Calculated properties

According to r2SCAN + transition-state theory, H_i in a-In-Ga-Zn-O (In:Ga:Zn = 4:2:3) (168-atom sample no. 1) (remark: a learned potential made the glass; the activation energy is too high, to judge by measurements) has an activation energy of the defect's diffusivity (charge +1, 100 to 400 °C) of 1.40 eV and a log10 of the diffusivity's Arrhenius prefactor in cm²/s (charge +1, 100 to 400 °C) of -0.8.
According to HISS + transition-state theory with r2SCAN prefactors, V_O in amorphous In-Ga-O (In:Ga = 1:5 at. ratio) (180-atom sample no. 8) (remark: a learned potential made the glass; not checked against measurements) has an activation energy of the defect's diffusivity (charge +2, 100 to 400 °C) of 1.52 eV and a log10 of the diffusivity's Arrhenius prefactor in cm²/s (charge +2, 100 to 400 °C) of -1.3.
At the HSE06 + transition-state theory with r2SCAN prefactors level, interstitial hydrogen in amorphous indium gallium oxide (In:Ga = 3:1) (180-atom sample no. 2) (remark: a learned potential made the glass; the activation energy is too high, to judge by measurements) shows an activation energy of the defect's diffusivity (charge +1, 100 to 400 °C) of 1.19 eV and a log10 of the diffusivity's Arrhenius prefactor in cm²/s (charge +1, 100 to 400 °C) of -1.9.
According to r2SCAN + transition-state theory, interstitial H in amorphous InGaZnO4 (cooled at 270 K/ps) (168-atom sample no. 5) (remark: a learned potential made the glass; the activation energy is too high, to judge by measurements) has an activation energy of the defect's diffusivity (charge +1, 100 to 400 °C) of 0.98 eV and a log10 of the diffusivity's Arrhenius prefactor in cm²/s (charge +1, 100 to 400 °C) of -1.9.
At the DD-PBE0 + transition-state theory with r2SCAN prefactors level, interstitial hydrogen in amorphous gallium zinc oxide (Ga:Zn = 2:1) (168-atom sample no. 1) (remark: a learned potential made the glass; the activation energy is too high, to judge by measurements) shows an activation energy of the defect's diffusivity (charge +1, 100 to 400 °C) of 1.33 eV and a log10 of the diffusivity's Arrhenius prefactor in cm²/s (charge +1, 100 to 400 °C) of -0.3.
At the HSE06 (relaxed in HSE06) + transition-state theory with r2SCAN prefactors level, interstitial H in amorphous In-Ga-Zn oxide (In:Ga:Zn = 1:2:1) (171-atom sample no. 2) (remark: a learned potential made the glass; the activation energy is too high, to judge by measurements) shows an activation energy of the defect's diffusivity (charge +1, 100 to 400 °C) of 1.36 eV and a log10 of the diffusivity's Arrhenius prefactor in cm²/s (charge +1, 100 to 400 °C) of -1.6.
According to HSE06 + transition-state theory with r2SCAN prefactors, V_O in amorphous In-Ga-O (In:Ga = 1:2 at. ratio) (180-atom sample no. 5) (remark: a learned potential made the glass; not checked against measurements) has an activation energy of the defect's diffusivity (charge +2, 100 to 400 °C) of 1.08 eV and a log10 of the diffusivity's Arrhenius prefactor in cm²/s (charge +2, 100 to 400 °C) of -2.0.
At the HSE06 (relaxed in HSE06) + transition-state theory with r2SCAN prefactors level, O-vacancy defect in a-In-Ga-Zn-O of metal composition In:Ga:Zn = 2:3:1 (atomic) (174-atom sample no. 7) (remark: a learned potential made the glass; not checked against measurements; a lower path may be missing) shows an activation energy of the defect's diffusivity (charge +2, 100 to 400 °C) of 1.76 eV and a log10 of the diffusivity's Arrhenius prefactor in cm²/s (charge +2, 100 to 400 °C) of -0.3.
According to HSE06 + transition-state theory with r2SCAN prefactors, interstitial hydrogen in amorphous indium gallium oxide (In:Ga = 2:1) (180-atom sample no. 6) (remark: a learned potential made the glass; the activation energy is too high, to judge by measurements) has an activation energy of the defect's diffusivity (charge +1, 100 to 400 °C) of 1.42 eV and a log10 of the diffusivity's Arrhenius prefactor in cm²/s (charge +1, 100 to 400 °C) of -1.1.
According to DD-PBE0 + transition-state theory with r2SCAN prefactors, V_O in a-Ga2O3 (180-atom sample no. 6) (remark: a learned potential made the glass; not checked against measurements; corrected for the glass's own relaxation) has an activation energy of the defect's diffusivity (charge +2, 100 to 400 °C) of 1.83 eV and a log10 of the diffusivity's Arrhenius prefactor in cm²/s (charge +2, 100 to 400 °C) of -1.0.
At the HSE06 + transition-state theory with r2SCAN prefactors level, V_O in amorphous Ga-Zn-O (Ga:Zn = 1:1 at. ratio) (162-atom sample no. 4) (remark: a learned potential made the glass; not checked against measurements; corrected for the glass's own relaxation) shows an activation energy of the defect's diffusivity (charge +2, 100 to 400 °C) of 1.78 eV and a log10 of the diffusivity's Arrhenius prefactor in cm²/s (charge +2, 100 to 400 °C) of -1.9.
At the DD-PBE0 + transition-state theory with r2SCAN prefactors level, an O vacancy in amorphous Ga-Zn oxide (Ga:Zn = 1:2) (156-atom sample no. 3) (remark: a learned potential made the glass; not checked against measurements; corrected for the glass's own relaxation) shows an activation energy of the defect's diffusivity (charge +2, 100 to 400 °C) of 1.24 eV and a log10 of the diffusivity's Arrhenius prefactor in cm²/s (charge +2, 100 to 400 °C) of -1.4.